Simulation summary

Within RPBE on r²SCAN+rVV10 geometries, a wurtzite Al0.67Sc0.33N(0001) thin-film capacitor with its top and bottom Pt(111) electrodes shorted together (8 cation planes thick, ordered alloy with zigzag chains of the rarer cation, fcc Pt strained to fit the film, abrupt single-domain model, with Ga in place of all the outermost cations at its top interface) (remark: not checked against measurements; such voltages were far off in lab checks, mostly with the wrong sign) is found to have a built-in voltage (top electron barrier minus bottom, at zero displacement field) of -0.05 V.
Within PBEsol on r²SCAN+rVV10 geometries, (0001)-oriented wurtzite-type AlN between Ru(0001) electrodes at zero bias (8 cation planes thick, hcp Ru strained to fit the film, abrupt single-domain model, with 2/3 N added for each outermost cation at its top interface) (remark: not checked against measurements; such voltages were far off in lab checks, mostly with the wrong sign) is found to have a built-in voltage (top electron barrier minus bottom, at zero displacement field) of -0.64 V.
Within PBEsol on r²SCAN+rVV10 geometries, ferroelectric orthorhombic (Pca2_1) Hf0.5Zr0.5O2(001) sandwiched between RuAl(110) electrodes under short-circuit conditions (8 cation planes thick, ordered alloy, CsCl-type RuAl strained to fit the film, abrupt single-domain model, polarization counted from cubic fluorite, with 1 O removed for each outermost cation at its top interface) (remark: not checked against measurements; a band edge may be pinned at the Fermi level; such voltages were far off in lab checks, mostly with the wrong sign) is found to have a built-in voltage (top electron barrier minus bottom, at zero displacement field) of -0.66 V.
Within LDA on r²SCAN+rVV10 geometries, a zero-bias junction of FE Hf0.5Zr0.5O2(001) (Pca2_1) with Ta-terminated TaN(111) on both sides (8 cation planes thick, ordered alloy, rock-salt TaN strained to fit the film, abrupt single-domain model, polarization counted from cubic fluorite, with 1 O added for each outermost cation at its top interface) (remark: not checked against measurements; an electrode reconstructed; such voltages were far off in lab checks, mostly with the wrong sign) is found to have a built-in voltage (top electron barrier minus bottom, at zero displacement field) of -0.45 V.
a polar o-phase (Pca21) Hf0.5Zr0.5O2 (111) layer between two grounded Ir (111) contacts (6 cation planes thick, ordered alloy, fcc Ir strained to fit the film, abrupt single-domain model, polarization counted from cubic fluorite, with 1 O removed for each outermost cation at its top interface) was studied in r²SCAN+rVV10 (remark: not checked against measurements; such voltages were far off in lab checks, mostly with the wrong sign), where its built-in voltage (top electron barrier minus bottom, at zero displacement field) equals -0.62 V.
a ferroelectric o-phase (Pca21) Hf0.5Zr0.5O2 (001) layer between two grounded W (110) contacts (8 cation planes thick, ordered alloy, bcc W strained to fit the film, abrupt single-domain model, polarization counted from cubic fluorite, with Al in place of all the outermost cations and 1/2 O removed for each outermost cation at its top interface) was studied in TASK on r²SCAN+rVV10 geometries (remark: not checked against measurements; such voltages were far off in lab checks, mostly with the wrong sign), where its built-in voltage (top electron barrier minus bottom, at zero displacement field) equals 0.26 V.